formula & space group & functional & ΔE$_f$ [eV/atom] \\
\hline
C3H6N10O2 & Pc & r²SCAN+rVV10 & -0.02 \\